Simulation summary

We ran r2SCAN on a sheet of GeBiInTe4 and found that its electronic DOS in a window of about ±0.2 eV centered on the Fermi energy is 0.289 states/eV per atom. We ran LDA on MgHgSeTe in Pmm2 and found that its m_e* is 0.05 m0. We ran PBE on VWC in Pmn21 (-0.8% uniaxial strain along [100]) and found that its unit cell dimension a is 2.935 Å, its b-axis lattice constant is 5.176 Å, its lattice constant c is 4.631 Å, its calculated density is 11.65 g/cm3, its mean nearest-neighbour (NN) spacing is 2.042 Å and its distance from vanadium to the closest atom in its first coordination shell is 2.009 Å. We ran LAK on ordered PbS0.6Te0.4 in I4/mmm, #139 (biaxially strained by +1.5% in the (110) plane) and found that its calculated E_g^dir is 0.657 eV. We ran PBEsol on Heusler GaMnCo2 in Fm-3m, #225 and found that its atomic volume is 11.3 Å³ per atom. We ran MACE-MPA-0 (machine-learned potential) on NbHf5C3N3 in P3m1, #156 and found that its atomic volume is 11.8 Å³ per atom. When MnCuSb in I-4m2, #119 is calculated with PBEsol, the ΔH_f is 0.15 eV atom⁻¹. We ran PBE+D3 on ordered In0.5Ga0.5Te in P-6m2, #187 and found that its atomic volume is 34.2 Å³ per atom. We ran rev-vdW-DF2 on B2NAs in P-6m2, #187 and found that its calculated density is 3.387 g/cm3, its mean nearest-neighbour (NN) spacing is 1.766 Å, its unit cell dimension a is 3.059 Å and its mean As-site bond distance (CN = 3) is 1.766 Å. When YSc2In3N6 in Cm is calculated with PBEsol (remark: doubtful), the reciprocal of the direction-averaged inverse hole effective mass is 0.625 m0. When rock-salt potassium hydride is calculated with PBEsol (remark: without LO-TO splitting), the highest optical phonon frequency at Γ is 481 cm-1. We ran PBEsol on Sn2Cu2AuAg3 in Amm2, #38 (P = 5 GPa) and found that its electronic DOS in a window of about ±0.2 eV centered on the Fermi energy is 0.261 states/eV per atom. We ran PBEsol on Fe2BiLaO6 in R32, #155 (ε_biax = -2.4% in the (0001) plane, all other strains zero) and found that its electronic DOS in a window of about ±0.2 eV centered on the Fermi energy is 0.596 states/eV per atom, its DOS spin polarization near E_F is -61.37 %, its max. atomic spin moment m_s is 2.340 Bohr magnetons and its average in-plane stress (σ_xx + σ_yy)/2 (tensile > 0) is -9.903 GPa. When TaCo3 in R-3m (+1.2% biaxial strain in the (0001) plane) is calculated with PET-OMAD-S (machine-learned potential), the energy relative to the unstrained structure is 4.709 meV atom⁻¹ and the average in-plane stress (σ_xx + σ_yy)/2 (tensile > 0) is 5.295 GPa. We ran PET-OMat-S (machine-learned potential) on NiIrGeSi in Pmn21, #31 and found that its atomic volume is 14.3 Å³ per atom. We ran r2SCAN on VTi2HfO8 in Pm, #6 (uniaxially strained by +2.4% along [100]) and found that its unit cell dimension a is 4.725 Å, its b-axis lattice constant is 3.032 Å, its lattice constant c is 9.122 Å, its calculated density is 5.757 g/cm3, its mean nearest-neighbour (NN) spacing is 1.919 Å and its maximum first-shell O–neighbour separation r_max is 2.114 Å. When H2CdGeO4 in Pm, #6 is calculated with PBEsol, the m_e* is 0.25 m0. When B2 IrAl in Pm-3m is calculated with PW91 (remark: doubtful), the electronic DOS in a window of about ±0.2 eV centered on the Fermi energy is 0.253 states/eV per atom. We ran PBEsol on Ta3CN2 in Amm2, #38 (uniaxially strained by +2.4% along [100]) and found that its atomic volume is 11.6 Å³ per atom. We ran LDA on ordered Si0.5Sn0.5 in P63mc, #186 (biaxially strained by +1% in the (0001) plane) and found that its lowest ω_opt(Γ) (< 0 if imaginary) is 43.00 cm-1. When ordered Ti0.5Zr0.5N in P-6m2, #187 is calculated with LDA, the electronic DOS in a window of about ±0.2 eV centered on the Fermi energy is 0.261 states/eV per atom. We ran PBEsol on HoAs in Fm-3m (+1.5% biaxial strain in the (110) plane) (remark: not the ground state; doubtful: the cells may be in different spin or electronic states, so their differences needn't come from the stated change) and found that its out-of-plane strain normal to (110) is -0.478 %. We ran r²SCAN+D3(BJ)-ATM on ordered GaSe0.625S0.375 in P3m1, #156 (biaxially strained by -3% in the (0001) plane) and found that its calculated E_g^dir is 2.109 eV. When Ag2BaO2 in I41/amd, #141 (at the lattice parameters of SrAg2O2) is calculated with r2SCAN, the lowest ω_opt(Γ) (< 0 if imaginary) is 23.47 cm-1.